Compound, Space group, Theory, Result
monoclinic PuScLi2Te4, P2/m, r²SCAN+rVV10, effective hole mass along the crystallographic c axis 0.24 m₀; m_h* (∥ b) 0.69 m₀; hole effective mass perpendicular to the bc plane 1.7 m₀
monoclinic VAgBaS4, P2_1/m, r²SCAN+rVV10, hole effective mass at 4 degrees from the direction perpendicular to the bc plane 0.91 m₀; m_h* (∥ b) 1.6 m₀; hole mass 4° off the c-axis 2.6 m₀
trigonal CrYbTeO6, P-31c, r²SCAN+U, in-plane (ab) hole effective mass 4.2 m₀; effective hole mass along the crystallographic c axis 26 m₀
orthorhombic MnLi2PoO6, Pnn2, r2SCAN, effective hole mass along the crystallographic c axis 5.0 m₀; m_h* (∥ b) 10 m₀; m_h* along a 15 m₀